First-principles data

compound	system	method	remark	log10 of the net turnover frequency in s⁻¹ at 250 °C, neglecting competing reactions	log10 of the net turnover frequency in s⁻¹ at 400 °C, neglecting competing reactions	log10 of the net turnover frequency in s⁻¹ at 550 °C, neglecting competing reactions
Cu (110), bare	reaction MoCl5 → MoCl5* (between the inhibitors) at a full inhibitor layer of aniline (bound by aniline → C6H6N* + ½ H2; 3.7 per nm²), 1.08 nm² cell, gas at 10 Pa	transition-state theory on rev-vdW-DF2//r²SCAN+rVV10	not checked against measurements; each molecule is taken to wait as the bound ion; from a constrained structure, not a true saddle; the adsorbed precursor is ionized, so this holds only at about one per cell; the product can fall back, so it assumes a further step that takes 1 s; the top may be a constrained point on the way into the layer; with estimated vibrations	-5.6	-7.6	-8.8